Simulation summary

Calculations on the BAs(110) (F-43m)/Ag2SO4(111) (Fddd) heterojunction, coincidence cell 2 with r2SCAN+rVV10 with HSE06 band edges yield a valence band offset ΔEv (positive if lower in Ag2SO4) of 1.78 eV and a conduction band offset ΔEc (positive if lower in Ag2SO4) of 0.375 eV.
Calculations on the Rb2Se(111) (Fm-3m)/GaS(0001) (P6_3/mmc) heterojunction with r2SCAN+rVV10 with HSE06 band edges yield a valence band offset ΔEv (positive if lower in GaS) of 1.76 eV and a conduction band offset ΔEc (positive if lower in GaS) of 2.11 eV.
With r2SCAN with HSE06 band edges, we obtain for an Y3Si5/AlGaAs2(110) Schottky contact (remark: this method failed a lab check: a barrier's change between two contacts on one III–V crystal; this method failed a lab check: a barrier's change between two nitrides or other such compounds on Si or Ge) an n-type barrier height of 0.904 eV and a p-type barrier height of 0.835 eV.
Calculations on InTaO4(010) (P2/c)/AlGaN2(010) (Pmc2_1) [wurtzite (10-10)] with r2SCAN+rVV10 yield a W_sep of 2.30 J/m2, a closest atomic contact across the interface of 1.92 angstrom and an interface dipole potential step ΔV of -0.638 eV.
Calculations on AgInS2(110) (I-42d)/Rb2Se(110) (Fm-3m) with r2SCAN+rVV10 yield a W_sep of 0.788 J/m2, a closest atomic contact across the interface of 2.57 angstrom and an interface dipole potential step ΔV of 2.32 eV.
Calculations on the Ru(0001)/ε-TaN-type TaN(11−20) interface with r2SCAN+rVV10 yield a W_sep of 3.14 J/m2, a work of adhesion (limited to the metal's work of cohesion) of 3.14 J/m2, a contact angle (CA) of 91.9 ° and an interfacial separation of 1.89 angstrom.
Calculations on the Ni(111)/AlF3(11−20) interface with r2SCAN+rVV10 (remark: this method failed a lab check: a work of adhesion's change between two substrates) yield a W_sep of 0.300 J/m2, a work of adhesion (limited to the metal's work of cohesion) of 0.302 J/m2 and a contact angle (CA) of 151 °.
With r2SCAN+rVV10 with HSE06 band edges, we obtain for a SrPd5(11-21) (P6/mmm) contact on Mg2SiO4(010) (Pnma) (remark: this method failed a lab check: a barrier's change between two metals on one substrate) an n-type barrier height of 3.36 eV and a p-type barrier height of 3.42 eV.
With r2SCAN with hybrid band edges, we obtain for the Be0.7Si0.3O1.3/4H-SiC insulator-semiconductor interface (remark: a learned potential made the glass; this method failed a lab check: barrier for electrons) a conduction band offset ΔEc (positive if lower in 4H-SiC) of 2.31 eV.
With r2SCAN+rVV10, we obtain for Sn(100) (I4_1/amd)/MoTe2(001) (P2_1/m), coincidence cell 2 a W_sep of 0.479 J/m2, a closest atomic contact across the interface of 3.17 angstrom and a Φ(Sn) − Φ(MoTe2) of -0.719 eV.
Calculations on a SbTa gate electrode on HfO2 with r2SCAN with HSE06 band edges (remark: a learned potential made the glass; doubtful) yield a p-type barrier height of 3.35 eV.
Calculations on F-43m LiZnN(110) on P-4m2 AlInP2(100) [zincblende (110)], fit 3 with r2SCAN+rVV10 with HSE06 band edges yield a valence band offset ΔEv (positive if lower in AlInP2) of 0.580 eV and a conduction band offset ΔEc (positive if lower in AlInP2) of 0.292 eV.